First-principles data

Within r2SCAN meta-GGA, the Ba-Pd-Cu-Sn compound Ba2PdCuSn4 in No. 38 is found to have an elastic modulus c44 of 32.5 GPa, an elastic modulus c55 of 40.6 GPa and an elastic modulus c66 of 30.3 GPa.
the lanthanum bismuth antimonide La6BiSb5 in No. 12 was studied in r2SCAN+rVV10, where its elastic modulus c11 equals 98.0 GPa, its elastic modulus c12 equals 29.1 GPa, its elastic modulus c13 equals 42.3 GPa, its elastic modulus c22 equals 98.1 GPa, its elastic modulus c23 equals 42.4 GPa and its elastic modulus c33 equals 84.6 GPa.